With DFT-r2SCAN, we obtain for the (100) facet of Hf1 Mn1 Si2 (space group Pbam) a workfunction of 3.81 eV. With HSE06 with spin-orbit coupling where it matters, over all directions, we obtain for Ag2CdO4 (space group I41/amd) an average electron effective mass of 1.18 m_e. With DFT-r2SCAN, we obtain for Ge1 Zr2 (space group I4/mcm) a bulk elastic modulus of 127 GPa. With r2SCAN+rVV10, we obtain for AgAlGeSe4 (space group I-4) a bulk elastic modulus of 41 GPa. With DFT-r2SCAN, we obtain for Hf1 O5 Te1 (space group Cc) a ΔH$_{f}$ of -2.10 eV atom⁻¹. With r2SCAN+rVV10, we obtain for C2 Hf2 Ti1 (space group Fddd) an average volume per atom of 13.9 Å^3/atom. Calculations on the (001) facet of tetragonal PbWO$_{4}$ (on: cation) with DFT-r2SCAN yield an energy change upon H$_{2}$O adsorption on a metal or metalloid ion of -0.61 eV. Calculations on Ca1 Mg12 (space group I4/mmm) with DFT-r2SCAN yield an average volume per atom of 24.3 Å^3/atom. With DFT-HSE06, we obtain for Ca3 In1 P3 (space group Pnma) a calculated VBM–CBM gap of 1.65 eV. With r2SCAN+D4, we obtain for S1 Te2 Y1 (space group Cmcm) a monolayer ionization potential of 4.63 eV, a vacuum level offset ΔE$_{vac}$ between the two sides of an isolated layer of 0.00 eV, a calculated bulk-to-monolayer band-gap widening of 0.00 eV, an isolated-layer net areal moment density m/A of 0 μB per nm² and an energy per unit area required to peel a layer from the bulk of 21.1 meV/Å². With DFT-r2SCAN, we obtain for B24 Nb1 Ru15 (space group P3m1) a ΔH$_{f}$ of -0.35 eV atom⁻¹. With DFT-HSE06, we obtain for La4 O18 Re1 Si5 (space group P1) a calculated VBM–CBM gap of 2.82 eV. With DFT-r2SCAN, we obtain for In5 Mg1 Zr2 (space group Pbam) a calculated VBM–CBM gap of 0.00 eV. Calculations on the (02$\bar{2}$1) facet of Ga7 Li3 (space group R$\bar{3}$m) with DFT-r2SCAN yield a workfunction of 3.94 eV. With r2SCAN+rVV10, we obtain for Tb4SnSe3 (space group I4/mmm) (remark: 4f moments left out) a magnetic moment of 0.00 Bohr magnetons per atom. With DFT-r2SCAN, we obtain for the (101) facet of Si1 Ta2 (space group Fddd) a workfunction of 4.45 eV. Calculations on the (211) facet of Be1 Rh2 Ti1 (space group Fm$\bar{3}$m) with DFT-r2SCAN yield a workfunction of 4.14 eV. Calculations on Ba1 Ir2 O6 (space group P$\bar{3}$1m) with DFT-r2SCAN yield a ΔH$_{f}$ of -1.41 eV atom⁻¹. Calculations on Nb1 Te8 V3 (space group P$\bar{6}$m2) with r2SCAN+rVV10 (remark: the magnetic order is undecided) yield a magnetic moment of 0.33 Bohr magnetons per atom. With DFT-r2SCAN, we obtain for Fe2 O9 Sr3 Te1 (space group P$\bar{3}$m1) a bulk elastic modulus of 150 GPa. Calculations on the (100) facet of ordered CdTe$_{0.8}$Se$_{0.2}$ (space group Imm2) with r2SCAN+rVV10 yield a γ$_{surf}$ of 0.38 J/m^2. With DFT-r2SCAN, we obtain for the (001) facet of Co5 Ga2 Mn1 (space group I4/mmm) a γ$_{surf}$ of 2.16 J/m^2. With r2SCAN+rVV10, we obtain for Ag1 In1 Se4 Sn1 (space group I$\bar{4}$) a mass per unit volume of 5.61 g/cm^3, a decomposition energy ΔE$_{d}$ (compound minus competing phases) of 6 meV atom⁻¹ and an energy of cohesion of 3.34 eV atom⁻¹. With DFT-r2SCAN, we obtain for N5 Sc5 Y1 (space group Cm) a ΔH$_{f}$ of -1.93 eV atom⁻¹. Calculations on Co2 U1 (space group Fd$\bar{3}$m) with DFT-PBEsol yield a mass per unit volume of 14.94 g/cm^3, a decomposition energy ΔE$_{d}$ (compound minus competing phases) of 11 meV atom⁻¹ and a N(E$_{F}$) of 1.29 per eV per atom. Measurements on it find a density of 13.83 g/cm³ (C15). With RPBE, we obtain for the (110) facet of Nb5 Sb4 (space group I4/m) an energy of oxygen adsorption with the revised Perdew–Burke–Ernzerhof (RPBE) functional of -0.528 eV. With DFT-r2SCAN, we obtain for MoAlGe (space group P3212) a bulk elastic modulus of 176 GPa. Calculations on Ru1 Ta5 (space group C2/m) with DFT-r2SCAN yield a magnetic moment of 0.00 Bohr magnetons per atom. Calculations on Co1 Mn3 (space group Immm) with DFT-r2SCAN (remark: the magnetic order is undecided) yield a maximum local magnetic moment of 3.49 μ_B, a saturation magnetization of 0.00 T, an absolute value of the spin polarization at E$_{F}$ of 0.00 % and a lowest energy among non-FM spin configurations, referenced to FM of -215 meV per magnetic atom. With r2SCAN+U, we obtain for Ca1 Cu3 O12 Sn4 (space group Im$\bar{3}$) a mass per unit volume of 6.62 g/cm^3 and a decomposition energy ΔE$_{d}$ (compound minus competing phases) of 21 meV atom⁻¹. With DFT-PBEsol, we obtain for Ga4 Ti2 Y1 (space group I4/mmm) a magnetic moment of 0.00 Bohr magnetons per atom. Calculations on TiTa6W5 (space group P2/m) with DFT-r2SCAN yield a mass per unit volume of 16.80 g/cm^3, a decomposition energy ΔE$_{d}$ (compound minus competing phases) of 33 meV atom⁻¹, an energy of cohesion of 7.75 eV atom⁻¹ and a N(E$_{F}$) of 0.87 per eV per atom.